First-principles data

amorphous oxide with a metal composition of In:Ga:Zn = 2:3:1, O atom (bonded to 3 In and 1 Ga; to 2 In and 1 Ga without the defect; 2.63 Å from the defect) at an O vacancy holding one H (charge +1; as H on metal; the missing O was bonded to 1 In, 2 Ga and 1 Zn; nearest metals Ga at 1.8 Å, Zn at 2.2 Å, In at 2.4 Å, Ga at 3.1 Å and Zn at 3.5 Å); HSE06 on r2SCAN geometries (remark: such values missed their lab check; a learned potential made the glass; includes a lasting rearrangement of the glass); C_Q(¹⁷O) -4.28 MHz
amorphous oxide with a metal composition of In:Ga:Zn = 3:2:1, O atom (bonded to 3 In and 1 Zn; 3.07 Å from the defect) at an O vacancy (charge 0; the missing O was bonded to 2 In and 1 Ga; nearest metals In at 1.5 Å, In at 1.8 Å, Ga at 2.2 Å, In at 3.6 Å and Ga at 3.7 Å); HSE06 on r2SCAN geometries (remark: such values missed their lab check; a learned potential made the glass; the structure isn't a minimum in HSE06); C_Q(¹⁷O) -3.36 MHz